DFT results

tetragonal FeCoHfSi$_2$ [#119], (1 0 0)-oriented surface, slab thickness = 5.6 Å; HSE06; calculated band gap: 0.0 eV
orthorhombic HfCo$_6$Zn$_5$ [#65]; BEEF-vdW; calculated band gap: 0.0 eV